MgGeN2 (R-3m), -0.8% uniaxial strain along [0001] / PET-OMAD-S (machine-learned potential) / energy relative to the unstrained cell: 0.847 meV/atom / uniaxial stress, positive in tension: -3.567 GPa
trigonal TiMoC (P3m1) / PBEsol / volume: 12.3 Å³/atom
tetragonal CsKH2F4 (I422) / PBEsol / mean electron effective mass: 0.52 m_e
SnSiO4 (I-4), -3.6% uniaxial strain along [001] / PBEsol (remark: doubtful) / hole mass (harmonic mean over directions): 4.230 m_e
Hf2CO (R-3m) / r²SCAN (remark: doubtful: it includes the strain energy of another functional's geometry) / formation energy: -1.92 eV/atom
rock-salt BaSe, (001) biaxial strain, ε∥ = +2%, ε⊥ = 0 / PBE / energy relative to the unstrained cell: 7.966 meV/atom / mean in-plane stress, positive in tension: 1.589 GPa
hexagonal WC (P-6m2), +1.5% biaxial strain in the (10-10) plane / r²SCAN / density of states within about 0.2 eV of the Fermi level: 0.120 states/eV per atom / Drude plasma energy (mean over directions): 2.962 eV / resistivity times mean free path, ρλ (mean over directions): 32.52 10⁻¹⁶ Ω m² / energy relative to the unstrained cell: 13.20 meV/atom / mean in-plane stress, positive in tension: 13.22 GPa
rock-salt NbC (Fm-3m) / PBE / density of states within about 0.2 eV of the Fermi level: 0.370 states/eV per atom / mean Fermi velocity: 8.059 10⁵ m/s / Drude plasma energy (mean over directions): 7.425 eV / resistivity times mean free path, ρλ (mean over directions): 7.214 10⁻¹⁶ Ω m²